Calculated properties

Na3Co(CO3)2Cl [Fd-3] by r2SCAN+U shifted to the HSE06 gap → direct-transition absorption onset at α = 10 × 10⁴ cm⁻¹ 6.16 eV, direct optical absorption coefficient α at λ = 589 nm 0.00 per μm, ideal solar cell efficiency for a 0.5 μm thick absorber with direct absorption only 0.0 %
Fr2ReBr6 [Fm-3m] by r2SCAN+rVV10 shifted to the HSE06 gap → direct-transition absorption onset at α = 10 × 10⁴ cm⁻¹ 3.13 eV, direct optical absorption coefficient α at λ = 589 nm 0.00 per μm, ideal solar cell efficiency for a 0.5 μm thick absorber with direct absorption only 2.6 %
CuInTi4Se8 [R3m] by r2SCAN shifted to the HSE06 gap → direct-transition absorption onset at α = 10 × 10⁴ cm⁻¹ 1.27 eV, direct optical absorption coefficient α at λ = 589 nm 37 per μm
Rb2NaWF6 [Fm-3m] by r2SCAN+U shifted to the HSE06 gap → direct-transition absorption onset at α = 10 × 10⁴ cm⁻¹ 8.20 eV, direct optical absorption coefficient α at λ = 589 nm 0.00 per μm, ideal solar cell efficiency for a 0.5 μm thick absorber with direct absorption only 0.0 %
Ra2ScUO6 [Fm-3m] by r2SCAN+U shifted to the HSE06 gap → direct-transition absorption onset at α = 10 × 10⁴ cm⁻¹ 5.42 eV, direct optical absorption coefficient α at λ = 589 nm 0.00 per μm, ideal solar cell efficiency for a 0.5 μm thick absorber with direct absorption only 0.0 %
MgSO4 [F-43m] by r2SCAN shifted to the HSE06 gap → direct-transition absorption onset at α = 10 × 10⁴ cm⁻¹ 9.70 eV, direct optical absorption coefficient α at λ = 589 nm 0.00 per μm, ideal solar cell efficiency for a 0.5 μm thick absorber with direct absorption only 0.0 %
BaGe2S5 [Fd-3m] by r2SCAN+rVV10 shifted to the HSE06 gap → direct-transition absorption onset at α = 10 × 10⁴ cm⁻¹ 4.02 eV, direct optical absorption coefficient α at λ = 589 nm 0.00 per μm, ideal solar cell efficiency for a 0.5 μm thick absorber with direct absorption only 1.0 %
Rb2LiBiF6 [Fm-3m] by r2SCAN shifted to the HSE06 gap + SOC → direct-transition absorption onset at α = 10 × 10⁴ cm⁻¹ 5.53 eV, direct optical absorption coefficient α at λ = 589 nm 0.00 per μm, ideal solar cell efficiency for a 0.5 μm thick absorber with direct absorption only 0.0 %
Li4InF7 [F-43m] by r2SCAN shifted to the HSE06 gap → direct-transition absorption onset at α = 10 × 10⁴ cm⁻¹ 8.75 eV, direct optical absorption coefficient α at λ = 589 nm 0.00 per μm, ideal solar cell efficiency for a 0.5 μm thick absorber with direct absorption only 0.0 %
LiTl2InCl6 [Fm-3m] by r2SCAN+rVV10 shifted to the HSE06 gap → direct-transition absorption onset at α = 10 × 10⁴ cm⁻¹ 5.55 eV, direct optical absorption coefficient α at λ = 589 nm 0.00 per μm, ideal solar cell efficiency for a 0.5 μm thick absorber with direct absorption only 0.0 %
NaBaBiZrO6 [F-43m] by r2SCAN shifted to the HSE06 gap → direct-transition absorption onset at α = 10 × 10⁴ cm⁻¹ 4.32 eV, direct optical absorption coefficient α at λ = 589 nm 0.00 per μm, ideal solar cell efficiency for a 0.5 μm thick absorber with direct absorption only 0.1 %
Rb3CeF6 [Fm-3m] by r2SCAN+U shifted to the HSE06 gap → direct-transition absorption onset at α = 10 × 10⁴ cm⁻¹ 5.45 eV, direct optical absorption coefficient α at λ = 589 nm 0.00 per μm, ideal solar cell efficiency for a 0.5 μm thick absorber with direct absorption only 0.0 %
CuPF6 (cuprous hexafluorophosphate) [Fm-3m] by r2SCAN shifted to the HSE06 gap → direct-transition absorption onset at α = 10 × 10⁴ cm⁻¹ 7.10 eV, direct optical absorption coefficient α at λ = 589 nm 0.00 per μm, ideal solar cell efficiency for a 0.5 μm thick absorber with direct absorption only 0.4 %
Rb2LiCoF6 [Immm] by r2SCAN+U shifted to the HSE06 gap → direct-transition absorption onset at α = 10 × 10⁴ cm⁻¹ 5.09 eV, direct optical absorption coefficient α at λ = 589 nm 0.00 per μm, ideal solar cell efficiency for a 0.5 μm thick absorber with direct absorption only 0.0 %
Rb2AgBrF3 [Amm2] by r2SCAN shifted to the HSE06 gap → direct-transition absorption onset at α = 10 × 10⁴ cm⁻¹ 1.96 eV, ideal solar cell efficiency for a 0.5 μm thick absorber with direct absorption only 10.9 %
Rb6BaI8 [Fm-3m] by r2SCAN+rVV10 shifted to the HSE06 gap → direct-transition absorption onset at α = 10 × 10⁴ cm⁻¹ 5.59 eV, direct optical absorption coefficient α at λ = 589 nm 0.00 per μm, ideal solar cell efficiency for a 0.5 μm thick absorber with direct absorption only 0.0 %
RbBaAlH6 [F-43m] by r2SCAN shifted to the HSE06 gap → direct-transition absorption onset at α = 10 × 10⁴ cm⁻¹ 5.07 eV, direct optical absorption coefficient α at λ = 589 nm 0.00 per μm, ideal solar cell efficiency for a 0.5 μm thick absorber with direct absorption only 0.0 %
Tl2AgAlF6 [Fm-3m] by r2SCAN shifted to the HSE06 gap → direct-transition absorption onset at α = 10 × 10⁴ cm⁻¹ 6.02 eV, direct optical absorption coefficient α at λ = 589 nm 0.00 per μm, ideal solar cell efficiency for a 0.5 μm thick absorber with direct absorption only 0.0 %
Fr2NaVCl6 [Fm-3m] by r2SCAN+U+rVV10 shifted to the HSE06 gap → direct-transition absorption onset at α = 10 × 10⁴ cm⁻¹ 4.52 eV, direct optical absorption coefficient α at λ = 589 nm 0.00 per μm, ideal solar cell efficiency for a 0.5 μm thick absorber with direct absorption only 1.2 %
La2Tc2O7 [Fd-3m] by r2SCAN shifted to the HSE06 gap → direct-transition absorption onset at α = 10 × 10⁴ cm⁻¹ 3.21 eV, direct optical absorption coefficient α at λ = 589 nm 0.00 per μm, ideal solar cell efficiency for a 0.5 μm thick absorber with direct absorption only 4.3 %
Cs6MgCl8 [Fm-3m] by r2SCAN+rVV10 shifted to the HSE06 gap → direct-transition absorption onset at α = 10 × 10⁴ cm⁻¹ 7.23 eV, direct optical absorption coefficient α at λ = 589 nm 0.00 per μm, ideal solar cell efficiency for a 0.5 μm thick absorber with direct absorption only 0.0 %
Fr2TlCeF6 [Fm-3m] by r2SCAN+U shifted to the HSE06 gap → direct-transition absorption onset at α = 10 × 10⁴ cm⁻¹ 6.74 eV, direct optical absorption coefficient α at λ = 589 nm 0.00 per μm, ideal solar cell efficiency for a 0.5 μm thick absorber with direct absorption only 0.0 %
AuV2O6 [Ibam] by r2SCAN+U shifted to the HSE06 gap → direct-transition absorption onset at α = 10 × 10⁴ cm⁻¹ 1.72 eV, ideal solar cell efficiency for a 0.5 μm thick absorber with direct absorption only 19.1 %
WTeO6 [Fm-3m] by r2SCAN shifted to the HSE06 gap → direct-transition absorption onset at α = 10 × 10⁴ cm⁻¹ 4.60 eV, direct optical absorption coefficient α at λ = 589 nm 0.00 per μm, ideal solar cell efficiency for a 0.5 μm thick absorber with direct absorption only 0.0 %